{"compound": "a (10-13) grain boundary in Ru with O in hole 1 and O in hole 3", "method": "r2SCAN", "energy of segregation per defect [eV]": -1.71, "grain boundary formation energy [J/m2]": -1.66, "excess free volume [angstrom]": 0.889, "area-specific resistance (ASR) [fΩ m²]": 0.842}
{"compound": "a Σ5(310) grain boundary in Mo with O in hole 1, in a 2-fold cell", "method": "r2SCAN (our DFT code, on a learned potential's structure, mesh ang: 32)", "energy of segregation per defect [eV]": -2.07, "grain boundary formation energy [J/m2]": 0.81}
{"compound": "Σ27(115) copper grain boundary with carbon segregated to interstitial position 1 in a cell 2 times the base size", "method": "r2SCAN", "energy of segregation per defect [eV]": -0.967, "grain boundary formation energy [J/m2]": 0.338, "excess free volume [angstrom]": 0.292, "area-specific resistance (ASR) [fΩ m²]": 0.392}
{"compound": "S-doped Σ13(510) Mo grain boundary (interstitial positions 1 and 2 both occupied)", "method": "r2SCAN", "energy of segregation per defect [eV]": -2.63, "excess free volume [angstrom]": 1.08}
{"compound": "a (10-11) grain boundary in Ru with C in hole 1 and C in hole 2", "method": "r2SCAN", "energy of segregation per defect [eV]": -0.5, "excess free volume [angstrom]": 0.993}
{"compound": "Ru(10-15) GB with S_i at site 2", "method": "r2SCAN (our DFT code, on a learned potential's structure, grain ang: 13.5, mesh ang: 32, relaxed ang: 10)", "energy of segregation per defect [eV]": -1.93}
{"compound": "a Σ9(221) grain boundary in Mo with its roomy atom taken out", "method": "r2SCAN (our DFT code, on a learned potential's structure, coarse mesh)", "energy of segregation per defect [eV]": -0.486, "grain boundary formation energy [J/m2]": 3.77}
{"compound": "O-decorated Cu Σ5(210) grain boundary (one O atom in each of interstitial voids 1, 2 and 3)", "method": "r2SCAN", "energy of segregation per defect [eV]": -0.86, "excess free volume [angstrom]": 2.59}
{"compound": "W Σ5(310) GB with a vacancy at its small-volume site", "method": "HSE06 (our DFT code, on a learned potential's structure, coarse mesh)", "energy of segregation per defect [eV]": -3.85}
{"compound": "Cu Σ5(100) twist boundary with V_Cu at the loose site", "method": "r2SCAN (VASP, on a learned potential's structure, cutoff ev: 450, mesh ang: 32)", "energy of segregation per defect [eV]": -0.746, "grain boundary formation energy [J/m2]": 1.085}
{"compound": "Σ5(210) grain boundary in Cu with S at interstitial site 1 (2-fold supercell)", "method": "PET-MAD (a learned potential)", "energy of segregation per defect [eV]": -0.8, "excess free volume [angstrom]": 0.784}
{"compound": "a Σ3(111) grain boundary in Mo with C in hole 1", "method": "r2SCAN (VASP, on a learned potential's structure, cutoff ev: 450, mesh ang: 32, semicore: True)", "energy of segregation per defect [eV]": -2.15}
{"compound": "Σ13(510) copper grain boundary containing a monovacancy at the compressed site, O substituted at the spacious site and one C atom in interstitial void 1", "method": "r2SCAN (VASP, on a learned potential's structure, cutoff ev: 450, grain ang: 13, mesh ang: 32, relaxed ang: 9)", "energy of segregation per defect [eV]": -0.83}
{"compound": "Rh Σ11(113) grain boundary with O at interstitial site 1", "method": "r2SCAN", "energy of segregation per defect [eV]": -1.13, "grain boundary formation energy [J/m2]": -1.00, "excess free volume [angstrom]": 0.883, "area-specific resistance (ASR) [fΩ m²]": 0.584}
{"compound": "Σ3(112) Ir GB with S inserted in cavity 1", "method": "r2SCAN", "energy of segregation per defect [eV]": -0.95, "grain boundary formation energy [J/m2]": 0.1, "excess free volume [angstrom]": 0.875, "area-specific resistance (ASR) [fΩ m²]": 0.846}
{"compound": "Σ3(112) W grain boundary co-doped with H at interstitial position 1 and Si on the large-volume W site (3-fold cell)", "method": "r2SCAN (our DFT code, on a learned potential's structure, mesh ang: 24, spin orbit: True)", "energy of segregation per defect [eV]": -0.33, "grain boundary formation energy [J/m2]": 0.56}